crystal	space group	case	theory	remark	result
AlGaInSb3	Amm2	-	DFT-PBEsol	-	near-Fermi-level density of states (DOS, window half-width ≈ 0.4 eV) 0.354 states/eV per atom
Sr3Pd8Au	C2/m	neutral Sr vacancy (20-fold site), 36-atom cell	DFT-r2SCAN	-	near-Fermi-level density of states (DOS, window half-width ≈ 0.4 eV) 0.646 states/eV per atom
Sc2Te	I4/mmm	neutral interstitial H, 30-atom simulation cell	SOGGA	-	near-Fermi-level density of states (DOS, window half-width ≈ 0.4 eV) 0.897 states/eV per atom
Al3AuCa3Ge2	P31m	neutral interstitial B, 27-atom simulation cell	rev-vdW-DF2	-	near-Fermi-level density of states (DOS, window half-width ≈ 0.4 eV) 0.270 states/eV per atom
Al4CN3Zr8	P-3m1	F incorporated on the N sublattice (site 2 of 2), 1 of 9 replaced	DFT-r2SCAN	-	near-Fermi-level density of states (DOS, window half-width ≈ 0.4 eV) 0.404 states/eV per atom
ζ-Cu10Sn3	P63/m	Al incorporated on the Sn sublattice, 1 of 6 replaced	MS0	doubtful	near-Fermi-level density of states (DOS, window half-width ≈ 0.4 eV) 0.222 states/eV per atom
Ge7Sn5	Cm	-	r2SCAN+D3(BJ)-ATM	-	near-Fermi-level density of states (DOS, window half-width ≈ 0.4 eV) 0.062 states/eV per atom
Nb3Ta4V	P4/mmm	Pb incorporated on the Nb sublattice (14-fold site), 1 of 12 replaced	DFT-HSE06	-	near-Fermi-level density of states (DOS, window half-width ≈ 0.4 eV) 0.958 states/eV per atom
Sc6As2Te3Se	P-1	Cl substituting for Te (site 1 of 2), 1 in 9	DFT-r2SCAN	-	near-Fermi-level density of states (DOS, window half-width ≈ 0.4 eV) 0.512 states/eV per atom
Pt2Se3Te	P2/m	neutral Se vacancy (site 3 of 3), 24-atom cell	rVV10	-	near-Fermi-level density of states (DOS, window half-width ≈ 0.4 eV) 0.374 states/eV per atom
Ba2InO6Re	Fm-3m	Hg incorporated on the In sublattice, 1 of 4 replaced	DFT-r2SCAN	-	near-Fermi-level density of states (DOS, window half-width ≈ 0.4 eV) 0.283 states/eV per atom; spin polarization around the Fermi energy 97.95 %; net spin magnetization integrated over the cell 6.997 Bohr magnetons; maximum site-projected spin moment 1.770 Bohr magnetons
BaSi2	P6/mmm	Ni incorporated on the Si sublattice, 1 of 24 replaced	DFT-PBEsol	-	near-Fermi-level density of states (DOS, window half-width ≈ 0.4 eV) 0.492 states/eV per atom